First-principles data

Within HSE06, the point defect Re_Si in Si (elemental silicon) (charge 0, spin 1/2, about D2d symmetry, nucleus: Si with 4 Si at 2.35 to 2.36 Å, 3.86 Å from the atom with the most spin, mean of 8 alike) (remark: a mean over unlike nuclei or directions) is found to have a net spin on the atom (in its Voronoi cell) of 0.012 electrons, a net s spin on the atom (in its PAW sphere) of 0.002 electrons and a net p spin on the atom (in its PAW sphere) of 0.005 electrons. Within HSE06, Ni on Hf's site in monoclinic HfO2 in P21/c (charge +2, spin 1, about C1 symmetry, nucleus: Hf with 7 O at 2.01 to 2.28 Å, 4.04 Å from the atom with the most spin) (remark: a lower, rearranged state exists) is found to have a net spin on the atom (in its Voronoi cell) of -0.013 electrons, a net s spin on the atom (in its PAW sphere) of -0.001 electrons, a net p spin on the atom (in its PAW sphere) of -0.001 electrons and a net d spin on the atom (in its PAW sphere) of -0.012 electrons. The H_i–H_i center in 4H-carborundum (4H polytype, charge -1, spin 1/2, about C1 symmetry, nucleus: Si with 4 C at 1.89 to 1.90 Å and 1 H at 1.95 Å, 1.95 Å from the atom with the most spin) was studied in HSE06 (remark: this charge is never the stable one), where its net spin on the atom (in its Voronoi cell) equals 0.015 electrons, its net s spin on the atom (in its PAW sphere) equals 0.003 electrons, its net p spin on the atom (in its PAW sphere) equals -0.004 electrons and its net d spin on the atom (in its PAW sphere) equals 0.013 electrons. Within HSE06, the N_O–N_O center in α-quartz silicon(IV) oxide (charge -1, spin 1/2, about C1 symmetry, nucleus: Si with 1 N at 1.63 Å and 3 O at 1.64 to 1.65 Å, 3.56 Å from the atom with the most spin) (remark: HSE06, which gave the structure, may spread the hole too far) is found to have a net spin on the atom (in its Voronoi cell) of 0.008 electrons, a net s spin on the atom (in its PAW sphere) of -0.001 electrons, a net p spin on the atom (in its PAW sphere) of 0.001 electrons and a net d spin on the atom (in its PAW sphere) of 0.006 electrons. Within r2SCAN on HSE06 geometries, the point defect Si_i in beta-trisilicon tetranitride (charge +3, spin 1/2, about Cs symmetry, nucleus: Si with 4 N at 1.64 to 1.81 Å and 2 Si at 2.44 to 2.46 Å, part of the defect, 2.46 Å from the atom with the most spin) is found to have a net spin on the atom (in its Voronoi cell) of 0.004 electrons.